Calculated properties

r²SCAN run on Zn4SeS3 (P-43m, #215), N interstitial, alloy with an ordered atomic arrangement finished: QTAIM charge of the N atom with the defect in the +1 charge state = -1.26 e, QTAIM charge of the N atom with the defect in the 0 charge state = -1.19 e, QTAIM charge of the N atom with the defect in the -1 charge state = -1.42 e